Computed values

Experimentally, MgTe (wurtzite, P63mc) has a density of 3.85 g/cm³. According to DFT-PBEsol, hexagonal MgTe [No. 186] has a lattice parameter along the a axis of 4.559 Å, a unit-cell parameter c of 14.85 Å, a ρ of 3.776 g/cm3, an average nearest-neighbor distance of 2.788 Å and a separation of the closest pair of atoms of 2.786 Å.

At the PBE+D3(BJ) level, Cl substituting for Se in MoSeTe [P-6m2] (1 in 8) shows a lattice parameter along the a axis of 3.382 Å, a unit-cell parameter c of 13.12 Å, an average distance from the dopant site to its 3 nearest neighbors of 2.500 Å and a relative change in volume per atom of -0.254 %.

At the DFT-PBEsol level, Ga substituting for Sn in TiSnS4 [Imma] (1 in 6) shows a lattice parameter along the a axis of 6.745 Å, a unit-cell parameter b of 7.273 Å, a unit-cell parameter c of 10.20 Å, an average distance from the dopant site to its 6 nearest neighbors of 2.479 Å and a relative change in volume per atom of -1.768 %.

According to DFT-PBE, monoclinic Pb6S5Se [No. 10] has a lattice parameter along the a axis of 7.400 Å, a unit-cell parameter b of 4.272 Å, a unit-cell parameter c of 10.47 Å, a ρ of 7.439 g/cm3, an average nearest-neighbor distance of 3.008 Å and an average distance between Se and its 6 nearest neighbours of 3.070 Å.

At the DFT-PBEsol level, ZnTiO3 [P-1] shows a lattice parameter along the a axis of 3.166 Å, a unit-cell parameter b of 5.813 Å and a unit-cell parameter c of 6.601 Å.

Measurements on InAs (F-43m) find a = 6.06 Å (300 K). According to DFT-PBEsol, zinc-blende InAs [F-43m] has a lattice parameter along the a axis of 6.092 Å.

According to DFT-r2SCAN, As_Te (next to 1 Cd and 3 Zn) in trigonal ordered Cd0.5Zn0.5Te [No. 156] (with 25% arsenic) has a lattice parameter along the a axis of 4.299 Å, a unit-cell parameter c of 7.425 Å, an average distance from the dopant site to its 4 nearest neighbors of 2.546 Å and a relative change in volume per atom of -6.669 %.

According to rev-vdW-DF2, W3MoS4Se4 [Pmm2] has a lattice parameter along the a axis of 3.234 Å, a unit-cell parameter b of 12.72 Å and a unit-cell parameter c of 5.603 Å.

According to DFT (LDA), a Hg-for-Sc substitution in Li5ScN2Te [P4/mmm] (1 out of 4) has a lattice parameter along the a axis of 4.135 Å, a unit-cell parameter c of 7.951 Å, an average distance from the dopant site to its 2 nearest neighbors of 2.157 Å and a relative change in volume per atom of 2.536 %.

Experiment gives WN (P-6m2) a = 2.893, c = 2.826 Å (hexagonal, WC type (Bh), possibly oxygen-containing) and a density of 15940 kg/m³ (hexagonal). According to DFT-PBE, delta-WN [P-6m2] has a lattice parameter along the a axis of 2.865 Å, a unit-cell parameter c of 2.912 Å, a ρ of 15.87 g/cm3, an average nearest-neighbor distance of 2.204 Å and a separation of the closest pair of atoms of 2.204 Å.

As measured, TaSe2 (P63mc) has a = 3.436, c = 25.532 Å (4Hc). As measured, TaSe2 (α) has a density of 8.6 g/cm³. At the PBE+D3(BJ) level, 4Hc-TaSe2 shows a lattice parameter along the a axis of 3.426 Å, a unit-cell parameter c of 24.87 Å, a ρ of 8.904 g/cm3, an average nearest-neighbor distance of 2.595 Å and an average interlayer spacing of 6.218 Å.

According to DFT-PBE, Ba_Cs in B2 CsCl (with 6.25% barium) has a lattice parameter along the a axis of 4.180 Å, an average distance from the dopant site to its 8 nearest neighbors of 3.417 Å and a relative change in volume per atom of -1.491 %.

At the DFT-PBEsol level, monoclinic Al2Ga2InAs5 [No. 8] shows a lattice parameter along the a axis of 7.047 Å, a unit-cell parameter b of 4.069 Å and a unit-cell parameter c of 16.81 Å.

At the DFT-PBE level, CdZnSeTe [P3m1] shows a lattice parameter along the a axis of 4.372 Å, a unit-cell parameter c of 7.168 Å, a ρ of 5.378 g/cm3, an average nearest-neighbor distance of 2.586 Å and a separation of the closest pair of atoms of 2.488 Å.

According to DFT-PBEsol, I_Se in rhombohedral ordered CdSe0.5Te0.5 [No. 160] (1 of 7 replaced) has a lattice parameter along the a axis of 4.513 Å, a unit-cell parameter c of 21.88 Å, an average distance from the dopant site to its 4 nearest neighbors of 3.045 Å and a relative change in volume per atom of 3.245 %.

At the DFT-PBE level, SiGe11 [P3m1] shows a lattice parameter along the a axis of 4.050 Å and a unit-cell parameter c of 20.00 Å.

According to DFT-PBEsol, Zr substituting for Ti (site 2 of 4) in Ti7CN6 [R-3m] (4.76% Zr) has a lattice parameter along the a axis of 2.996 Å, a unit-cell parameter c of 51.37 Å, an average distance from the dopant site to its 6 nearest neighbors of 2.203 Å and a relative change in volume per atom of 1.470 %.

According to DFT-PBE, Zn_Al (site 5 of 5) in monoclinic Al5In2P7 [No. 8] (1 of 15 replaced) has a lattice parameter along the a axis of 6.872 Å, a unit-cell parameter b of 3.966 Å, a unit-cell parameter c of 23.01 Å, an average distance from the dopant site to its 4 nearest neighbors of 2.418 Å and a relative change in volume per atom of -0.177 %.

According to DFT-PBE, cubic BiIn [No. 216] has a lattice parameter along the a axis of 6.858 Å, a ρ of 6.669 g/cm3, an average nearest-neighbor distance of 2.970 Å and a separation of the closest pair of atoms of 2.970 Å.

At the DFT-PBEsol level, Ge_Sb (site 2 of 5) in monoclinic Al6Sb5As [No. 6] (1 of 10 replaced) shows a lattice parameter along the a axis of 7.388 Å, a unit-cell parameter b of 4.269 Å, a unit-cell parameter c of 10.53 Å, an average distance from the dopant site to its 4 nearest neighbors of 2.469 Å and a relative change in volume per atom of -1.871 %.

At the DFT-PBE level, Zr_V in tetragonal VLaO4 (1 of 6 replaced) shows a lattice parameter along the a axis of 7.535 Å, a unit-cell parameter c of 6.680 Å, an average distance from the dopant site to its 4 nearest neighbors of 1.962 Å and a relative change in volume per atom of 2.196 %.

At the DFT-PBEsol level, Ga substituting for Sn (site 5 of 7) in SnC [R3m] (14.3% Ga) shows a lattice parameter along the a axis of 3.524 Å, a unit-cell parameter c of 60.40 Å, an average distance from the dopant site to its 4 nearest neighbors of 2.097 Å and a relative change in volume per atom of -2.897 %.

At the DFT-PBE level, Hf_Ti in C54-TiSi2 (1 of 12 replaced) shows a lattice parameter along the a axis of 4.826 Å, a unit-cell parameter b of 8.296 Å, a unit-cell parameter c of 8.598 Å, an average distance from the dopant site to its 10 nearest neighbors of 2.741 Å and a relative change in volume per atom of 1.301 %.

According to PBE+D3(BJ), P_S (site 3 of 3) in trigonal ordered MoS0.75Se1.25 [No. 156] (1 of 9 replaced) has a lattice parameter along the a axis of 3.234 Å, a unit-cell parameter c of 24.65 Å, an average distance from the dopant site to its 3 nearest neighbors of 2.441 Å and a relative change in volume per atom of -0.786 %.